Simulation summary

With PBEsol on HSE06 geometries, we obtain for a Ni-on-Mg substitution in rock-salt MgO (charge +1, spin 1/2, about D4h symmetry, nucleus: Mg with 6 O at 2.08 to 2.11 Å, 4.23 Å from the atom with the most spin, mean of 2 alike) a ²⁵Mg quadrupolar coupling constant CQ of 0.41 MHz and a N↑ − N↓ in the atom's Voronoi cell of 0.008 electrons.